Calculated properties

[PBEsol on HSE06 geometries] monoclinic ZrO2 in P21/c, fluorine–silicon complex (F_O–Si_Zr), charge 0, spin 1/2, on the O site with 4 Zr at a mean 2.21 Å, about C1 symmetry, nucleus: O with 3 Zr at 2.07 to 2.15 Å, 2.85 Å from the atom with the most spin (remark: this charge is never the stable one): ¹⁷O A_iso = -24.3 MHz, uniaxial hyperfine constant b of the oxygen-17 nucleus (A∥ = a + 2b) = -2.37 MHz, ¹⁷O quadrupole coupling constant = -1.08 MHz, N↑ − N↓ in the atom's Voronoi cell = 0.034 electrons
[DD-PBE0 on HSE06 geometries] monoclinic HfO2, yttrium–hydrogen complex (Y_Hf–H_i), charge +1, spin 1/2, about C1 symmetry, nucleus: O with 3 Hf at 2.04 to 2.16 Å, 2.71 Å from the atom with the most spin: ¹⁷O A_iso = -12.2 MHz, uniaxial hyperfine constant b of the oxygen-17 nucleus (A∥ = a + 2b) = -13.4 MHz, ¹⁷O quadrupole coupling constant = -1.46 MHz, N↑ − N↓ in the atom's Voronoi cell = 0.078 electrons
[DD-PBE0 on HSE06 geometries] α-Al2O3 in R-3c, Cd on Al's site, charge +1, spin 1, about C3 symmetry, nucleus: O with 3 Al at 1.88 to 2.01 Å and 1 Cd at 2.15 Å, with the most spin, mean of 3 alike: ¹⁷O A_iso = -18.2 MHz, uniaxial hyperfine constant b of the oxygen-17 nucleus (A∥ = a + 2b) = -25.3 MHz, ¹⁷O quadrupole coupling constant = -5.01 MHz, N↑ − N↓ in the atom's Voronoi cell = 0.292 electrons